We ran DFT-PBEsol on NaTaN2 [I-42d, #122] and found that its formation energy is -0.99 eV/atom.